Computed values

* amorphous InGaZnO4, Ga atom (neighbours O at 1.84, 1.84 and 1.86 Å; nearest metal Zn at 2.80 Å; 1.63 Å from the defect) with the most spin in its sphere at an O vacancy (charge +1; the missing O was bonded to 2 Ga and 2 Zn; nearest metals Ga at 1.6 Å, Zn at 1.9 Å, Zn at 2.4 Å, Ga at 2.4 Å and Zn at 3.5 Å): r2SCAN (remark: not checked against measurements; a learned potential made the glass; this method's Ga and In couplings were 30 to 70% too small in two measured radicals; the isotropic part lacks core polarization; this form is never the stable one in HSE06) A_iso(⁶⁹Ga) 1094 MHz, smallest-magnitude ⁶⁹Ga A-tensor principal value 1032 MHz, ⁶⁹Ga hyperfine tensor eigenvalue of second-largest magnitude 1036 MHz, principal ⁶⁹Ga hyperfine coupling constant of largest magnitude 1214 MHz
* amorphous In-Ga oxide (In:Ga = 1:5), Ga atom (neighbours O at 1.85, 1.85, 1.89 and 2.19 Å; H at 1.69 Å; nearest metal Ga at 2.96 Å; 1.69 Å from the defect) at an O vacancy holding one H (charge 0; as H on metal; the missing O was bonded to 3 Ga; nearest metals Ga at 1.9 Å, Ga at 1.9 Å, Ga at 2.0 Å, Ga at 3.1 Å and Ga at 3.6 Å): LAK on r2SCAN geometries (remark: not checked against measurements; a learned potential made the glass; the isotropic part lacks core polarization; this form is never the stable one in HSE06) A_iso(⁶⁹Ga) 146 MHz, smallest-magnitude ⁶⁹Ga A-tensor principal value 138 MHz, ⁶⁹Ga hyperfine tensor eigenvalue of second-largest magnitude 139 MHz, principal ⁶⁹Ga hyperfine coupling constant of largest magnitude 162 MHz